{"formula": "Al2 As5 Ga1 In2", "sg": "I-4m2, #119", "case": "cell parameters taken from In₂GaAl₂Sb₅", "xc": "PET-OMAD-S (machine-learned potential)", "bulk modulus K [GPa]": 20}
{"formula": "Hg1 Pb2 Sn1 Te4", "sg": "P2/m, #10", "xc": "MACE-MPA-0 (machine-learned potential)", "bulk modulus K [GPa]": 38}
{"formula": "Cu1 Nb2 Sb3", "sg": "P-4m2, #115", "xc": "r2SCAN", "bulk modulus K [GPa]": 128}
{"formula": "Ba2TaPt4Si3", "sg": "P-4m2", "xc": "r2SCAN", "bulk modulus K [GPa]": 116}
{"formula": "Pb5SSe3Te", "sg": "R3m", "xc": "PET-OMat-S (machine-learned potential)", "bulk modulus K [GPa]": 43}
{"formula": "As1 Ca2 H1", "sg": "P4/nmm, #129", "xc": "r2SCAN", "bulk modulus K [GPa]": 52}
{"formula": "PdO2F", "sg": "C2221", "case": "on the lattice of NiO2F", "xc": "r2SCAN", "bulk modulus K [GPa]": 264}
{"formula": "Au1 H3 K1", "sg": "I4/mmm, #139", "xc": "PET-OMat-S (machine-learned potential)", "bulk modulus K [GPa]": 14}
{"formula": "Ga1 Mn1 V2", "sg": "Ama2, #40", "xc": "MACE-MPA-0 (machine-learned potential)", "bulk modulus K [GPa]": 105}
{"formula": "Br2 Cl1 Cs2 I1 Pt1", "sg": "Pm, #6", "xc": "r2SCAN", "bulk modulus K [GPa]": 9}
{"formula": "C₆H₆N₂O₂Te", "sg": "P-1, #2", "xc": "MACE-MPA-0+D3(BJ) (machine-learned potential)", "bulk modulus K [GPa]": 17}
{"formula": "As3 Cu4 K1", "sg": "P4/mmm, #123", "xc": "PET-OMat-S (machine-learned potential)", "bulk modulus K [GPa]": 41}
{"formula": "Hg2 Mg2 S3 Se1", "sg": "Cmm2, #35", "xc": "GAM", "bulk modulus K [GPa]": 45}
{"formula": "Ag1 Al3 In4", "sg": "P4/mmm, #123", "xc": "r2SCAN", "bulk modulus K [GPa]": 59}
{"formula": "C₁₈H₁₅IF₃NO", "sg": "P1, #1", "xc": "rVV10", "remark": "doubtful: the cell isn't fully relaxed", "bulk modulus K [GPa]": 14}
{"formula": "NbB₂ (niobium diboride)", "sg": "P6₃/mmc, #194", "xc": "PET-OMAD-S (machine-learned potential)", "bulk modulus K [GPa]": 246}
{"formula": "Br1 Cl2 I1 Pt1 Rb2", "sg": "Amm2, #38", "xc": "PET-OMat-S (machine-learned potential)", "bulk modulus K [GPa]": 9}
{"formula": "N1 Pb1 Pt1", "sg": "P4₂/mmc, #131", "xc": "PBEsol", "bulk modulus K [GPa]": 104}
{"formula": "TaNb6", "sg": "I4/mmm", "xc": "r2SCAN", "bulk modulus K [GPa]": 179}
{"formula": "Mn4 V1 W1", "sg": "P-3m1, #164", "case": "cell parameters taken from NbWMn₄", "xc": "r2SCAN", "bulk modulus K [GPa]": 232}
{"formula": "Cr1 Pt4", "sg": "I4/m, #87", "xc": "SevenNet-l3i5 (machine-learned potential)", "remark": "not the ground state", "bulk modulus K [GPa]": 208}
{"formula": "In1 Te2", "sg": "P-3m1, #164", "xc": "HSE06", "bulk modulus K [GPa]": 50}
{"formula": "Mo4 Pd1 Pt5", "sg": "P4/mmm, #123", "xc": "PET-MAD-S 1.6 (machine-learned potential)", "bulk modulus K [GPa]": 240}
{"formula": "Ba1 Ca1 O8 Y4", "sg": "F-43m, #216", "xc": "PBEsol", "bulk modulus K [GPa]": 116}
{"formula": "TaCoPt2Al4", "sg": "P4/mmm", "xc": "MACE-MPA-0 (machine-learned potential)", "bulk modulus K [GPa]": 185}
{"formula": "Ba4 I1 Sb1 Te2", "sg": "I4/mmm, #139", "xc": "PBEsol", "bulk modulus K [GPa]": 28}
{"formula": "Ir2 Pt1 Zr1", "sg": "P4/mmm, #123", "xc": "vdW-DF-cx", "bulk modulus K [GPa]": 284}
{"formula": "Ag6 Al1 Mg1", "sg": "P4/mmm, #123", "xc": "SevenNet-l3i5 (machine-learned potential)", "bulk modulus K [GPa]": 87}
{"formula": "As2 Nb1 P2 Ta1", "sg": "Pm, #6", "xc": "SevenNet-l3i5 (machine-learned potential)", "bulk modulus K [GPa]": 144}
{"formula": "Mg4 Na3 Y1", "sg": "P4/mmm, #123", "xc": "r2SCAN", "bulk modulus K [GPa]": 21}
{"formula": "C₁₄H₂₀MnN₂O₁₀", "sg": "P-1, #2", "xc": "rVV10", "bulk modulus K [GPa]": 21}
{"formula": "Ag2 Li1 Sb1 Se4", "sg": "P-42m, #111", "xc": "AM05", "bulk modulus K [GPa]": 11}